[LAK] PtMn [No. 123], pressure: 10 GPa, input structure: P4/mmm (remark: doubtful: it includes the strain energy of another functional's geometry): ΔH relative to the CsCl structure type = -11.64 meV per atom
[DFT-LDA] L10 iron palladium, pressurized to 1.5 GPa (remark: doubtful: it includes the strain energy of another functional's geometry): ΔH relative to the CsCl structure type = -164.8 meV per atom